Crystal	Space group	System	Method	Calculated smallest direct gap [eV]	lab value
trigonal Al2InAs2P	P3m1	-	QSGW	2.193	-
trigonal ordered In0.5Al0.5N	P3m1	uniaxially strained by +1.5% along [0001]	HSE	1.613	In0.5Al0.5N (alloy, wurtzite, P63mc): optical gap = 2.56 eV (film, sputtered on sapphire, degenerate n-type 10^20-10^21 cm-3, Burstein-Moss shifted)
tetragonal CdRb3H5	I4/mcm	-	GGA-PBEsol	3.031	-
Cs3Cl2I	P-3m1	-	TASK	6.992	-